compound  system  theory  remark  log10(k1/s⁻¹), forward step, T = 200 °C  log10(k1/s⁻¹), forward step, T = 300 °C  log10(k1/s⁻¹), forward step, T = 400 °C  lg(k_rev/s⁻¹) at 300 °C, site-normalised, unit coverages
the reaction NH3* → NH2* + H* on Ru(10-15) precovered with 1.8 PhEt per nm²  1.69 nm² cell, PhEt: ethylbenzene  harmonic transition-state theory on rev-vdW-DF2  this method missed its lab check on clean surfaces' barriers  4.4  5.9  7.0  -1.3